Calculated properties

According to HSE06, the (10-10) surface of BaMgAu2 (space group R-3m) (8.1 Å film) has a density of states N(E) averaged over approximately E_F ± 0.2 eV of 0.410 states/eV per atom. According to r2SCAN, Mo4Pd7Pt (space group C2) has a crystallographic density D_x of 12.30 g/cm^3, an average nearest-neighbor distance of 2.726 angstrom, an a-axis length of 9.147 angstrom, a unit-cell parameter b of 8.234 angstrom, a c lattice constant of 4.811 angstrom and an angle β between the conventional lattice vectors a and c of 99.31 degrees.